Computed values

- C2H8MgN2O4S2 in P21/c, at 2 GPa: r2SCAN+D3(BJ) (remark: doubtful) harmonic mean of the directional hole effective masses 3.364 m_0
- MgCdS2 in Cm: PET-OMat-S (machine-learned potential) relative energy vs. Pmc21 ordering 1.812 meV atom⁻¹
- NbTlBa2O6 in C2/m: MACE-MPA-0 (machine-learned potential) formation energy per atom -2.46 eV/atom
- TaRh in P4/mmm: PBEsol+DMFT max. long-lived d moment (PM state) 0.000 Bohr magnetons, max. instantaneous d moment 1.251 Bohr magnetons, quasiparticle mass enhancement 1.033
- InGa3Tl4Se8 in P3m1: optPBE-vdW mean atomic volume 30.2 Å³ per atom
- C2Cl4N3P in Cmcm, -1.5% biaxial strain in the (010) plane: rVV10 calculated band gap 3.46 eV
- Zr2MnIr2ZnAl2 in Fmm2: MACE-MPA-0 (machine-learned potential) mean atomic volume 15.8 Å³ per atom
- HfPo in Fm-3m: DFT-HSE06 (remark: doubtful: it includes the strain energy of another functional's geometry) formation energy per atom 0.26 eV/atom
- Cu2W2NbTa3 in Pmm2: DFT-HSE06 average DOS within approximately ±0.2 eV of the Fermi level 0.742 states/eV per atom
- Ni4RhTa in F-43m, +2% biaxial strain in the (111) plane, other dimensions held: DFT-HSE06 average DOS within approximately ±0.2 eV of the Fermi level 0.639 states/eV per atom, strain energy E_s 16.45 meV atom⁻¹, mean in-plane stress (negative in compression) 10.48 GPa
- LiAgAl2Sn2Se8 in Imm2, +1.5% uniaxial strain along [001], other dimensions held: HSE12s calculated band gap 0.81 eV
- AlCrF6 in R-3: DFT-HSE06 calculated band gap 5.60 eV
- PdS5 in C2/m: WC (remark: doubtful: it includes the strain energy of another functional's geometry) formation energy per atom -0.04 eV/atom
- B2 plutonium monoselenide: BLYP formation energy per atom -1.44 eV/atom
- Rh2Nb in I4/mmm: AM05 average DOS within approximately ±0.2 eV of the Fermi level 1.085 states/eV per atom, mean carrier speed at the Fermi energy 4.428 10⁵ m/s
- TiAg2Br6 in R-3: DFT-HSE06 calculated band gap 2.02 eV
- TiGeO4 in I-4: DFT-r2SCAN median of the optical transition energies 8.176 eV
- Cd5HgS4Te2 in P3m1: DFT-PBEsol compression modulus 52 GPa
- AuV in P4/mmm: r2SCAN+SOC (remark: not the ground state; doubtful) average DOS within approximately ±0.2 eV of the Fermi level 1.210 states/eV per atom, mean carrier speed at the Fermi energy 3.487 10⁵ m/s
- AgBiTe2 (silver bismuth telluride) in I-42d: SCAN harmonic mean of the directional hole effective masses 0.665 m_0
- Ga8TeSe4S3 in P3m1: r2SCAN+D3(BJ) electron band mass 0.19 m_0
- RaCrSeO6 in P312, at 6 GPa: DFT-PBEsol magnetic moment 0.22 μB per atom
- Nb4WSe10 in R3m, -1.5% biaxial strain in the (0001) plane: r2SCAN+rVV10 lattice parameter along the a axis 3.380 Å, c 97.00 Å, density 6.983 g/cm3, average nearest-neighbor distance ⟨d_NN⟩ 2.575 Å, shortest W–neighbor distance in the first coordination shell 2.545 Å, maximum distance from W to its first-shell neighbors 2.546 Å
- stannite copper zinc germanium sulfide, +3% uniaxial strain along [001]: BLYP strong-absorption edge at α = 10 × 10⁴ cm⁻¹ 1.761 eV, reflectance at 589 nm 27.50 %, optical constant n at 589 nm 3.016, Im(ñ) at 589 nm 0.716, optical constant n at 193 nm 2.636, Im(ñ) at 193 nm 1.777 [experimental value: unstrained Cu2ZnGeS4 (phase not stated): refractive index 2.65 (at 886 nm, at photon energy 1.4 eV)]